Computed values

Zr4Te5S (C2/m)
functional: DFT (LDA)
remark: doubtful: it includes the strain energy of another functional's geometry
heat of formation: -1.12 eV/atom

Mg1 O6 Sc2 Si1 (R-3)
functional: SevenNet-0 (machine-learned potential)
heat of formation: -3.08 eV/atom

CH6F6N3Sb (R-3m)
functional: rVV10
heat of formation: -1.26 eV/atom

Ge1 O7 Sn1 Y2 (Cm)
functional: DFT-r2SCAN
heat of formation: -2.79 eV/atom

FeMoS4Cl (P4/nmm)
functional: DFT-HSE06
remark: doubtful: it includes the strain energy of another functional's geometry
heat of formation: -0.31 eV/atom

MgGa2Se3Te (C2)
functional: PET-OMat-S (machine-learned potential)
heat of formation: -0.70 eV/atom

Br2 C1 O1 S1 (P2_1/c)
functional: rVV10
heat of formation: -0.49 eV/atom

Al3 Pd1 Rh2 Zr3 (P-62m)
functional: DFT-r2SCAN
heat of formation: -0.90 eV/atom

Cu4 Hf3 Nb1 (P4/mmm)
functional: MACE-MPA-0 (machine-learned potential)
heat of formation: -0.03 eV/atom

Al5 B1 N5 Sb1 (P3m1)
functional: mBEEF
remark: doubtful: it includes the strain energy of another functional's geometry
heat of formation: -1.03 eV/atom

Au5In2Sb2 (P-3m1)
functional: MS-B86bl
heat of formation: -0.10 eV/atom

Cd3 La1 Zr2 (P4/mmm)
functional: DFT-HSE06
remark: doubtful: it includes the strain energy of another functional's geometry
heat of formation: -0.14 eV/atom

Au1 Zn2 (Immm)
functional: DFT-PBEsol
heat of formation: -0.18 eV/atom

As1 In1 Te1 Zn1 (R3m)
functional: r2SCAN+D3(BJ)
remark: doubtful: it includes the strain energy of another functional's geometry
heat of formation: -0.45 eV/atom

stannite Cu2HgGeS4 (I-42m)
functional: DFT (LDA)
heat of formation: -0.42 eV/atom

Co1 Ir1 Ni1 Ta1 (Pmmm)
functional: OFR2
remark: doubtful: it includes the strain energy of another functional's geometry
heat of formation: -0.44 eV/atom

Rb3SiH7 (P4/mbm)
functional: DFT-r2SCAN
heat of formation: -0.25 eV/atom

PbLa3Te4 (Cmmm)
functional: DFT-PBEsol
heat of formation: -1.22 eV/atom

RhCo4Ga5 (P4/mmm)
functional: SevenNet-l3i5 (machine-learned potential)
heat of formation: -0.38 eV/atom

In5 P4 Sb1 (R3m)
functional: PET-OMat-S (machine-learned potential)
heat of formation: -0.17 eV/atom

O4 Pt1 Ti1 (C2/m)
functional: DFT (LDA)
remark: doubtful: it includes the strain energy of another functional's geometry
heat of formation: -1.92 eV/atom

Ba1 Mn1 P1 (P4/nmm)
functional: DFT (LDA)
heat of formation: -0.75 eV/atom

Al6 Ir1 Y1 (P4/mmm)
functional: DFT (LDA)
heat of formation: -0.48 eV/atom

La4 P2 S1 Sb1 (P2/m)
functional: DFT-r2SCAN
heat of formation: -1.91 eV/atom